Calculated properties

compound  space group  system  method  remark  result
cubic cadmium sulfide  #216  (110) surface plane, 16.5 Å thick film  PBE  -  surface energy 0.4 J m-2
titanium monoselenide  #62  (001) surface plane, 9.3 Å thick film  PBE  doubtful: it includes the strain energy of another functional's geometry  surface energy 1.1 J m-2
InTe  C2/m  (010) surface, 8.9 Å film  PBE  -  E$_{vac}$ − E$_{VBM}$ 5.0 eV
CoPd  R-3m  (10-10) surface, 4.6 Å film  PBE  -  surface energy 1.6 J m-2
Sn$_2$ZrHfS$_8$  #6  freestanding sheet, 1L  r²SCAN+D3(BJ)  -  E$_{vac}$ − E$_{VBM}$ 6.9 eV
Mn4Si3Ge  R3  As substituting for Si, 16.7% As  PBEsol  -  density of states within about 0.4 eV of the Fermi energy 0.800 states/eV per atom; total spin magnetic moment of the cell 6.901 μB; highest spin magnetic moment among all atomic sites 1.155 μB
MoTi$_3$Si$_2$C$_6$  #5  (100) surface plane, 14.5 Å thick film  r2SCAN  -  average nearest-neighbor distance ⟨d$_{NN}$⟩ 1.910 Å; geometric slab thickness excluding atomic radii 13.01 Å; shortest interatomic distance 1.812 Å
V$_3$NbO$_8$  #65  neutral O vacancy defect (Va$_{\mathrm{O}}$) (site 2 of 3), 24-site supercell  PBEsol  -  average outward relaxation of the first-neighbor shell around the defect 0.296 Å; maximum displacement of a host atom from its unrelaxed position 0.422 Å
zirconium diarsenide  #62  (001) surface plane, 9.0 Å thick film  PBE  doubtful  density of states within about 0.2 eV of the Fermi energy 0.098 states/eV per atom
rock-salt YSb  Fm-3m  (001) surface, 9.2 Å film  PBE  -  electron work function 3.7 eV
Li2MgZrO4  I-4m2  (100) surface, 10.5 Å film  r²SCAN+D3(BJ)-ATM  -  surface energy 1.2 J m-2
ordered NbS$_{1.5}$Se$_{0.5}$  #156  As on the Se site (As$_{\mathrm{Se}}$), site fraction 1/4  PBE+D3(BJ)  -  cell parameter a 3.326 Å; c-axis length 11.52 Å; mean distance between the dopant and its 3 nearest neighbours 2.620 Å; lattice volume change on a per-atom basis -1.539 %